Calculations on the reaction 17/2 CoSi2(s) + Co(CH2CHCH2)(CO)3(g) → 19/2 CoSi(s) + 3/2 SiO2(s) + 6 SiC(s) + 5/2 H2(g) with RPBE//rev-vdW-DF2 (remark: this method missed its lab check, putting depositions too far uphill) yield an E_elec(products) − E_elec(reactants) of -8.55 eV, a Gibbs free energy of reaction at 200 °C and 1 bar partial pressure of each gas of -8.62 eV, a Gibbs free energy of reaction at 300 °C and 1 bar partial pressure of each gas of -8.55 eV and a Gibbs free energy of reaction at 400 °C and 1 bar partial pressure of each gas of -8.46 eV.

Calculations on the reaction 5/2 [AlCl3]2(g) + TiF4(g) + 13/2 H2(g) → Al3Ti(s) + 2 AlClF2(g) + 13 HCl(g) with rev-vdW-DF2 (remark: this method missed its lab check, putting depositions too far uphill) yield an E_elec(products) − E_elec(reactants) of 15.28 eV, a Gibbs free energy of reaction at 200 °C and 1 bar partial pressure of each gas of 11.56 eV, a Gibbs free energy of reaction at 300 °C and 1 bar partial pressure of each gas of 10.80 eV and a Gibbs free energy of reaction at 400 °C and 1 bar partial pressure of each gas of 10.05 eV.